Computed values

Hf2MoPb in P4/mmm
functional: GGA-PBEsol
density of states within about 0.4 eV of the Fermi level: 0.517 states/eV per atom

YCo2Ge2 in Cmme, substitutional Zn on the Co site (Zn_Co) (5-fold site), 1-in-12 replacement
functional: GGA-PBEsol
density of states within about 0.4 eV of the Fermi level: 0.667 states/eV per atom

B6N3P2As in P3m1, neutral N-on-P antisite defect (N_P) (site 2 of 2), supercell of 48 atoms
functional: r²SCAN+SOC
density of states within about 0.4 eV of the Fermi level: 0.034 states/eV per atom

Ni3AuInBi in P3m1, neutral Ni vacancy (next to 3 Au, 3 Bi, 2 In and 6 Ni), 36-atom cell
functional: HSE
density of states within about 0.4 eV of the Fermi level: 0.355 states/eV per atom